DFT results

According to LAK + defect scattering theory, off-center N on Al's site in Ru2Al3 [I4/mmm] (the 4e Al site) (remark: not checked against measurements) has a Tr(Δρ0)/(3c) (c → 0) of 26.8 μΩ cm per at.%.
According to PBEsol + defect scattering theory, an interstitial O atom in Al6Re intermetallic [Cmcm] (remark: not checked against measurements; only the initial slope, as a whole at.% may add far less) has a Tr(Δρ0)/(3c) (c → 0) of 19.4 μΩ cm per at.%.
At the r2SCAN + defect scattering theory level, substitutional F (F_Al) in the off-centre configuration in Al3Nb intermetallic [I4/mmm] (Al site, Wyckoff position 4d, Al3Ti-type (D0_22)) (remark: not checked against measurements; only the initial slope, as a whole at.% may add far less) shows a Tr(Δρ0)/(3c) (c → 0) of 281 μΩ cm per at.%, an a-axis residual resistivity per atomic percent in the dilute limit of 209 μΩ cm per at.% and a residual resistivity increase per at.% of defects along [001], dilute limit of 425 μΩ cm per at.%.
At the LAK + defect scattering theory level, an I substitutional in Mo [Im-3m] shows a dilute-limit defect resistivity per at.% of 8.05 μΩ cm per at.%.
At the RPBE + defect scattering theory level, an interstitial Cl atom in Al3Ti intermetallic [I4/mmm] (TiAl3 prototype, Pearson symbol tI8) (remark: not checked against measurements; a host atom left its site as it relaxed) shows a Tr(Δρ0)/(3c) (c → 0) of 17.4 μΩ cm per at.%.
According to LAK + defect scattering theory, interstitial O in Zr3Al [Pm-3m] (remark: not checked against measurements) has a dilute-limit defect resistivity per at.% of 28.3 μΩ cm per at.%.
According to r2SCAN + defect scattering theory, Al on Li's site in Al3Li [Pm-3m] (remark: not checked against measurements) has a dilute-limit defect resistivity per at.% of 1.78 μΩ cm per at.%.
According to r2SCAN + defect scattering theory, a Hf substitutional on Sc in Al3Sc intermetallic [Pm-3m] (remark: not checked against measurements) has a dilute-limit defect resistivity per at.% of 1.30 μΩ cm per at.%.
At the LAK + defect scattering theory level, a Pd substitutional on Ni in NiAl intermetallic [Pm-3m] (remark: not checked against measurements; may not be converged with the cell's size) shows a dilute-limit defect resistivity per at.% of 0.305 μΩ cm per at.%.
At the r2SCAN + defect scattering theory level, interstitial Mo in Mo3Al intermetallic [Pm-3n] (remark: not checked against measurements) shows a dilute-limit defect resistivity per at.% of 73.6 μΩ cm per at.%.
At the PBEsol + defect scattering theory level, a missing Al atom in Al4Ca intermetallic [I4/mmm] (4d Wyckoff site of Al) (remark: not checked against measurements; a host atom left its site as it relaxed) shows a Tr(Δρ0)/(3c) (c → 0) of 17.3 μΩ cm per at.%.
According to RPBE + defect scattering theory, interstitial C in Cu3Al [Pmmn] (with the a axis shorter than b) (remark: not checked against measurements) has a Tr(Δρ0)/(3c) (c → 0) of 11.4 μΩ cm per at.%.
At the r2SCAN + defect scattering theory level, a missing Si atom in platinum silicide Pt2Si [I4/mmm] (remark: not checked against measurements; spin-orbit coupling would change it) shows a Tr(Δρ0)/(3c) (c → 0) of 5.31 μΩ cm per at.%, an a-axis residual resistivity per atomic percent in the dilute limit of 6.27 μΩ cm per at.% and a residual resistivity increase per at.% of defects along [001], dilute limit of 3.39 μΩ cm per at.%.
According to PBEsol + defect scattering theory, Ru vacancy in RuAl [Pm-3m] (remark: not checked against measurements) has a dilute-limit defect resistivity per at.% of 5.90 μΩ cm per at.%.
According to PBEsol + defect scattering theory, a Pd substitutional on Mo in molybdenum silicide MoSi2 [I4/mmm] (remark: not checked against measurements; only the initial slope, as a whole at.% may add far less) has a Tr(Δρ0)/(3c) (c → 0) of 113 μΩ cm per at.%.
According to RPBE + defect scattering theory, a Sb substitutional on Ti in titanium silicide TiSi2 [Fddd] (a shortest, b intermediate, c longest) (remark: not checked against measurements) has a Tr(Δρ0)/(3c) (c → 0) of 36.8 μΩ cm per at.%.